Simulation summary

DFT (PBEsol) run on Au_n cluster (n = 2) on a clean wurtzite ZnO(10-10) slab, most stable structure located, not reacted with the substrate (remark: the same calculation in r2SCAN+rVV10 missed its lab check) finished: energy gain per atom on clustering of isolated adatoms (positive if clustering is favourable) = 0.99 eV, energy to remove one atom from the cluster as an isolated adatom = 1.98 eV, per-atom energy with the bulk metal as zero = 1.21 eV, mean adsorption energy per atom relative to free atoms (positive = exothermic) = 2.52 eV
DFT (PBEsol) run on Ni_2 on the (101) face of α-cristobalite SiO2, single silanol number 4.9 OH/nm², most stable structure located, not reacted with the substrate (remark: the same calculation in r2SCAN+rVV10 missed its lab check; rests on an intact structure that is metastable against reacting with the surface) finished: energy gain per atom on clustering of isolated adatoms (positive if clustering is favourable) = 0.25 eV, energy to remove one atom from the cluster as an isolated adatom = 0.50 eV, per-atom energy with the bulk metal as zero = 3.18 eV, mean adsorption energy per atom relative to free atoms (positive = exothermic) = 2.28 eV
r2SCAN+rVV10 run on Pt cluster with 6 atoms on Ag(111), most stable structure located, not reacted with the substrate (remark: this method missed its lab check) finished: energy gain per atom on clustering of isolated adatoms (positive if clustering is favourable) = 0.99 eV, per-atom energy with the bulk metal as zero = 1.07 eV, mean adsorption energy per atom relative to free atoms (positive = exothermic) = 5.04 eV, fragmentation energy into adsorbed clusters of 3 and 3 atoms = 2.37 eV
DFT (PBEsol) run on W_4 cluster on monolayer MoSe2, most stable structure located, not reacted with the substrate (remark: the same calculation in r2SCAN+rVV10 missed its lab check; rests on an intact structure that is metastable against reacting with the surface) finished: energy gain per atom on clustering of isolated adatoms (positive if clustering is favourable) = 3.38 eV, energy to remove one atom from the cluster as an isolated adatom = 5.46 eV, per-atom energy with the bulk metal as zero = 3.82 eV, mean adsorption energy per atom relative to free atoms (positive = exothermic) = 5.33 eV, fragmentation energy into adsorbed clusters of 2 and 2 atoms = 6.56 eV
RPBE run on 3-atom Ru cluster on TiN(111), with a full layer of O in the places of the next N, and H on one O in three, most stable structure located, not reacted with the substrate (remark: the same calculation in r2SCAN+rVV10 missed its lab check; rests on an intact structure that is metastable against reacting with the surface; an idealized termination) finished: energy gain per atom on clustering of isolated adatoms (positive if clustering is favourable) = 1.67 eV, energy to remove one atom from the cluster as an isolated adatom = 2.97 eV, per-atom energy with the bulk metal as zero = 3.28 eV, mean adsorption energy per atom relative to free atoms (positive = exothermic) = 2.70 eV
r2SCAN+rVV10 run on a 3-atom Co cluster on chlorinated monoclinic HfO2(-111), with 2.3 terminal Cl and 6.9 bridging Cl per nm², lowest form found, including any reaction with the surface (remark: this method missed its lab check; it reacts with the surface, and a lower structure may well be missing) finished: energy gain per atom on clustering of isolated adatoms (positive if clustering is favourable) = 0.64 eV, mean adsorption energy per atom relative to free atoms (positive = exothermic) = 3.11 eV
r2SCAN+rVV10 run on Ta2 cluster adsorbed on Si(111) with 1 ML H (H to top Si atom ratio of 1:1), best structure found, including reacted configurations (remark: this method missed its lab check; it reacts with the surface, and a lower structure may well be missing) finished: energy gain per atom on clustering of isolated adatoms (positive if clustering is favourable) = 0.77 eV, per-atom energy with the bulk metal as zero = 2.79 eV, mean adsorption energy per atom relative to free atoms (positive = exothermic) = 5.51 eV
DFT (PBEsol) run on a 3-atom Pt cluster on bare cubic TaN(100), distorted, lowest form found, unreacted with the surface (remark: the same calculation in r2SCAN+rVV10 missed its lab check; a soft, vacancy-free slab, unlike the real crystal) finished: energy gain per atom on clustering of isolated adatoms (positive if clustering is favourable) = 0.54 eV, per-atom energy with the bulk metal as zero = 0.71 eV
r2SCAN+rVV10 run on 3-atom Ag nanocluster on the hydroxylated α-Al2O3(0001) surface carrying 15.3 bridging OH per nm², most stable structure located, not reacted with the substrate (remark: this method missed its lab check) finished: energy gain per atom on clustering of isolated adatoms (positive if clustering is favourable) = 0.80 eV, energy to remove one atom from the cluster as an isolated adatom = 0.82 eV, per-atom energy with the bulk metal as zero = 1.73 eV, mean adsorption energy per atom relative to free atoms (positive = exothermic) = 1.45 eV
HSE06+D3(BJ)//r2SCAN+rVV10 run on a 4-atom Ru cluster on bare β-Si3N4(0001), lowest form found, unreacted with the surface (remark: the same calculation in r2SCAN+rVV10 missed its lab check; the surface is metastable, as it has a lower form) finished: energy gain per atom on clustering of isolated adatoms (positive if clustering is favourable) = -0.08 eV, mean adsorption energy per atom relative to free atoms (positive = exothermic) = 5.02 eV, fragmentation energy into adsorbed clusters of 2 and 2 atoms = 0.23 eV
r2SCAN+rVV10 run on Mn cluster with 2 atoms on Cu(111), most stable structure located, not reacted with the substrate (remark: this method missed its lab check) finished: energy gain per atom on clustering of isolated adatoms (positive if clustering is favourable) = 0.01 eV, energy to remove one atom from the cluster as an isolated adatom = 0.01 eV, mean adsorption energy per atom relative to free atoms (positive = exothermic) = 2.71 eV
r2SCAN+rVV10 run on Ti5 cluster on Ti(0001), most stable structure located, not reacted with the substrate (remark: this method missed its lab check; the slab's magnetism may be an artefact) finished: energy gain per atom on clustering of isolated adatoms (positive if clustering is favourable) = 0.13 eV, energy to remove one atom from the cluster as an isolated adatom = 0.21 eV, per-atom energy with the bulk metal as zero = 0.55 eV, mean adsorption energy per atom relative to free atoms (positive = exothermic) = 4.33 eV, fragmentation energy into adsorbed clusters of 3 and 2 atoms = 0.38 eV